Simulation summary

Formula	Symmetry	Method	Result
N1 S4 Sc5	I4/m	r2SCAN meta-GGA	average partial charge on scandium by Bader partitioning 1.65 e; average partial charge on nitrogen by Bader partitioning -2.03 e; average partial charge on sulfur by Bader partitioning -1.55 e
Au3 Ba4	C2/m	r2SCAN meta-GGA	average partial charge on barium by Bader partitioning 1.09 e; average partial charge on gold by Bader partitioning -1.45 e
Pd5AgAu2	Pbam	r2SCAN meta-GGA	average partial charge on palladium by Bader partitioning 0.02 e; average partial charge on silver by Bader partitioning 0.23 e; average partial charge on gold by Bader partitioning -0.17 e
Ba1 O6 Pa2	P$\bar{3}$m1	r2SCAN meta-GGA	average partial charge on barium by Bader partitioning 1.60 e; average partial charge on protactinium by Bader partitioning 2.97 e; average partial charge on oxygen by Bader partitioning -1.26 e
Cs2 Np1 O6 Tl3	C2/m	r2SCAN meta-GGA	average partial charge on cesium by Bader partitioning 0.84 e; average partial charge on thallium by Bader partitioning 0.68 e; average partial charge on neptunium by Bader partitioning 2.86 e; average partial charge on oxygen by Bader partitioning -1.09 e
SrSn3Te4	P4/mmm	r²SCAN+rVV10	average partial charge on strontium by Bader partitioning 1.45 e; average partial charge on tin by Bader partitioning 0.71 e; average partial charge on tellurium by Bader partitioning -0.89 e
La1 Nb1 O6 Ti1	P$\bar{3}$1c	r2SCAN meta-GGA	average partial charge on lanthanum by Bader partitioning 2.31 e; average partial charge on titanium by Bader partitioning 2.34 e; average partial charge on niobium by Bader partitioning 2.87 e; average partial charge on oxygen by Bader partitioning -1.25 e
Ba1 F5 In1	P2$_1$/c	r2SCAN meta-GGA	average partial charge on barium by Bader partitioning 1.76 e; average partial charge on indium by Bader partitioning 2.19 e; average partial charge on fluorine by Bader partitioning -0.79 e